Simulation summary

- MgPt on amorphous HfSiO4: r²SCAN (remark: a learned potential made the glass) separated-electrode WF 3.400 eV, rigid work of separation 1.440 J m⁻²
- amorphous ZrO₂/Sn₃Co interface: r²SCAN (remark: a learned potential made the glass) separated-electrode WF 4.309 eV, rigid work of separation 0.370 J m⁻²
- Zr3Ti on amorphous HfO2: r²SCAN (remark: a learned potential made the glass) separated-electrode WF 3.488 eV, rigid work of separation 3.750 J m⁻²
- amorphous ZrO₂/GaRe interface: r²SCAN (remark: a learned potential made the glass) separated-electrode WF 4.368 eV, rigid work of separation 0.924 J m⁻²
- amorphous HfO₂/largely disordered CdRh interface, interfacial oxygen 7 nm⁻²: r²SCAN (remark: a learned potential made the glass) separated-electrode WF 5.281 eV
- amorphous Al₂O₃/largely disordered RuTl interface, interfacial oxygen 4.5 nm⁻²: r²SCAN (remark: a learned potential made the glass) separated-electrode WF 3.991 eV
- amorphous HfSiO₄/crystalline CdPt interface, interfacial oxygen 2 nm⁻²: r²SCAN (remark: a learned potential made the glass) separated-electrode WF 4.697 eV, rigid work of separation 1.401 J m⁻²
- amorphous Al₂O₃/largely disordered NbTl interface: r²SCAN (remark: a learned potential made the glass) separated-electrode WF 3.840 eV, rigid work of separation 0.949 J m⁻²
- amorphous Al₂O₃/crystalline Hf₃WC₄ interface, interfacial oxygen 2 nm⁻²: r²SCAN (remark: a learned potential made the glass) separated-electrode WF 5.279 eV, rigid work of separation 3.057 J m⁻²
- amorphous HfSiO₄/AuPb interface: r²SCAN (remark: a learned potential made the glass) separated-electrode WF 3.811 eV, rigid work of separation 0.257 J m⁻²
- crystalline MoAlN2 on amorphous HfSiO4 with 7 O/nm² between them: r²SCAN (remark: a learned potential made the glass) separated-electrode WF 5.594 eV
- amorphous Al₂O₃/crystalline HfNb interface: r²SCAN (remark: a learned potential made the glass) separated-electrode WF 3.580 eV, rigid work of separation 3.310 J m⁻²